Simulation summary

ordered Cs0.5K0.5SnAs [P3m1, trigonal] / r²SCAN / elastic Debye temperature 198.2 K
CuHf [Pm-3m, cubic] / GGA-PBEsol / density 12.36 g/cm³ / mean distance to the nearest neighbour 2.764 Å / lattice constant a 3.192 Å / mean distance from the Hf site to its 8 nearest neighbours 2.764 Å
Cu6Ir [Fmmm, orthorhombic] / GGA-PBEsol / energy of formation 0.11 eV/atom
AgCrI6Rb2 [P-3m1, trigonal] / MS1 (remark: doubtful: it includes the strain energy of another functional's geometry) / energy of formation -0.98 eV/atom
NiTa3 [Pm-3n, cubic], on the lattice of Ta3Pd / SevenNet-0 (machine-learned potential) / shear modulus (Hill average) 31.58 GPa / Young's modulus (Hill average) 88.64 GPa / elastic constant C11 231.9 GPa / elastic constant C12 113.7 GPa / elastic constant C44 20.18 GPa / Poisson's ratio (Hill average) 0.404
ordered Mg0.25Hg0.5Zn0.25Te [I-4, tetragonal] / GGA-PBEsol / density 6.398 g/cm³ / mean distance to the nearest neighbour 2.701 Å / lattice constant a 6.369 Å / lattice constant c 12.81 Å / mean distance from the Mg site to its 4 nearest neighbours 2.782 Å
RuCo2NiRhAl5 [Amm2] / r²SCAN / volume 12.2 Å³/atom
C12H9NOS2 [P2_1/c, monoclinic], at 2 GPa / DD-r²SCANH / calculated band gap 4.12 eV
CuMg4Pd3 [Pmmm, orthorhombic] / HSE12s (remark: doubtful: it includes the strain energy of another functional's geometry) / energy relative to the I4/mmm order 0.338 meV/atom
ordered Sr0.5Ca0.5AuAl [P-3m1, trigonal] / OFR2 / volume 23.1 Å³/atom
L21 AlCrNi2 / HSE (remark: doubtful: it includes the strain energy of another functional's geometry) / energy of formation -0.41 eV/atom
Cu4Fe3 [R3, rhombohedral] / EAM (force field) / lowest optical phonon at the zone centre (negative if imaginary) 125.5 cm⁻¹
Au4Cd3Ti2 [P-3m1, trigonal] / GGA-PBEsol / elastic constant C33 201.9 GPa / elastic constant C44 29.14 GPa / Poisson's ratio (Hill average) 0.391 / longitudinal speed of sound in a polycrystal 3.652 km/s / transverse speed of sound in a polycrystal 1.544 km/s / elastic Debye temperature 199.8 K
BrF4NO [I4cm, tetragonal], at 1 GPa / DD-PBE0 / calculated smallest direct gap 4.139 eV
Ba4O10Zr3 [I4/mmm, tetragonal], at 4 GPa / HSE / calculated band gap 4.76 eV
HfIr2Sc [Pm-3m, cubic] / r²SCAN / energy of formation -1.05 eV/atom
niobium pentoxide [C2/m, monoclinic] / r²SCAN (remark: doubtful: a label or description may not fit the structure that was computed) / mean electron mass 0.76 m_e; vs lab value: Nb2O5 (α): electron mass = 4 m_e (oxygen-deficient, n-type, Seebeck effect)
zircon-type scandium vanadate, -1.2% uniaxial strain along [001] / HSE / onset of strong absorption (10 per μm) 5.261 eV / reflectance at 589 nm 12.92 % / refractive index at 589 nm 2.122 / extinction coefficient at 589 nm 0.000 / refractive index at 193 nm 2.565 / extinction coefficient at 193 nm 1.050
ordered Hf0.5Zr0.5S0.25Se1.75 [P3m1, trigonal] / HSE / calculated band gap 0.99 eV
LiNbCoAl [F-43m] / GGA-PBEsol / volume 12.9 Å³/atom
CdPbSnTe3 [Imm2, orthorhombic] / r²SCAN / volume 31.8 Å³/atom
Ba2FeO6Pt [Fm-3m, cubic] / MS2 / density of states within about 0.2 eV of the Fermi level 0.395 states/eV per atom / spin polarisation near the Fermi level -62.70 % / largest spin moment on one atom 3.931 μB
Mo5Ru [C2/m] / HSE12s / density of states within about 0.2 eV of the Fermi level 0.590 states/eV per atom
As3SnZn2 [Cm, monoclinic] / MACE-MPA-0 (machine-learned potential) / volume 25.4 Å³/atom